Simulation summary

* VZn3Ga3 in R-3m, (20-25) surface: DFT (r2SCAN) surface energy 1.21 J/m²